Computed values

[MACE-MPA-0 (machine-learned potential)] W4CuAgAl6 (space group C2/m): formation energy = 0.01 eV per atom
[PET-OMat-S+D3(BJ) (machine-learned potential)] tetragonal SrSiN2 (space group I-42d), fixed SrGeN2 cell: lowest Γ-point phonon frequency excluding acoustic modes (imaginary reported as negative) = 113.0 1/cm
[PET-OMat-S (machine-learned potential)] Hf2ZrTi3N6 (space group C2/m), at 12 GPa: V/N = 10.3 Å^3/atom
[DFT-HSE06] rhombohedral BaSrTe2 (space group R3m), fixed BaCaTe2 cell: calculated minimum direct energy gap = 2.881 eV
[Stillinger-Weber (force field)] tetragonal ZnHg2Te3 (space group I-4m2): compression modulus = 46 GPa
[PET-MAD-S 1.6 (machine-learned potential)] tetragonal Mg2SnGeN4 (space group I-4): formation energy = -0.62 eV per atom
[DFT-HSE06] tetragonal TiRh2Al3 (space group P4/mmm): V/N = 14.1 Å^3/atom
[DFT-r2SCAN] orthorhombic BaZnMgTe3 (space group Cmcm): formation energy = -1.05 eV per atom
[HISS+SOC] monoclinic Li2Ga2SeS3 (space group C2): V/N = 20.5 Å^3/atom
[sX-LDA] monoclinic MgZn4HgO6 (space group C2) (remark: doubtful: it includes the strain energy of another functional's geometry): mixing energy relative to Mg5HgO6 and Zn5HgO6 in the C2/m structure = 0.170 meV/atom
[PET-OMAD-S (machine-learned potential)] ZnGaN2 (space group P-4m2) (remark: doubtful: the cell and its end members may not have kept one structure): mixing energy relative to ZnN and GaN in the F-43m structure = 22.25 meV/atom
[DFT-PBEsol] tetragonal V3Rh2Pt (space group P4/mmm) (remark: doubtful): Drude plasma energy ħω_p along the c axis = 5.793 eV